First-principles data

NH4Sn(SO4)F [P21/c], (100) surface, ending in F (out of HSF) over Sn, H, O, NHO2, HS (out of HSF) and H, from the bulk band edges; r2SCAN+rVV10; electron affinity 1.79 eV
beta-Mg2P2O7 [C2/m], (110) surface, ending in 2 O over Mg, from the bulk band edges; HSE06; electron affinity 1.12 eV
triclinic BaAg<sub>2</sub>GeSeS<sub>3</sub> [P1, no. 1], (10-1) surface, top layer half a plane of Ba, then S, from the bulk band edges; r2SCAN+rVV10; electron affinity 2.18 eV
monoclinic Ba<sub>2</sub>InIrO<sub>6</sub> [C2/m, no. 12], (001) surface, top layer half a plane of In, then O, from the bulk band edges; r2SCAN; electron affinity 4.12 eV